Computed values

compound, system, theory, remark, "H binding energy, positive when bound, referenced to 2 separate H_i 5.3 Å into a-In3GaZn2O8, E_F at the CBM of a-In3GaZn2O8 [eV]"
defect complex V_O + 2 H near the heterointerface of an amorphous Al2O3 film on amorphous In3GaZn2O8, 2.6 Å into the amorphous In3GaZn2O8 from interface 1, HSE, one site in one model; the passivant doesn't stay bonded at the defect; includes a wider rearrangement of the stack; not checked against measurements, -1.58